DFT results

LaNi2P2 [I4/mmm, no. 139], (103) face | RPBE | activation barrier Ea for dissociating gaseous N2 on the surface, calculated with the RPBE functional: 2.65 eV | dissociation barrier of adsorbed N2 (RPBE): 2.75 eV | RPBE transition-state energy for N2 dissociation: 2.65 eV | ΔE_ads of undissociated N2 at the RPBE level: -0.10 eV | dissociative chemisorption energy of N2 with fragments on neighbouring sites at the RPBE level: 0.94 eV
L21 Ni2MnGe | r2SCAN meta-GGA | mass density: 8.48 g cm⁻³ | formation energy ΔEcp relative to the most competing phases: 18 meV per atom | E_coh per atom: 4.39 eV atom⁻¹ | N(EF): 0.52 per eV per atom
Ge2TeSeS2 [P1], (10-1) surface | r2SCAN+rVV10 | surface energy γ: 0.48 J/m²
GaAs: GaAs with 2 N and 1 H added, and 2 As and 1 Ga removed, in charge state −2, structure 510fa2 | PBEsol | ΔE vs. initial structure: 3.59 eV